{"formula": "Mg2Rh3Ge", "sg": "P-3m1", "xc": "DFT-r2SCAN", "permittivity at 633 nm (ε1)": 0.00, "permittivity at 633 nm (ε2)": 18}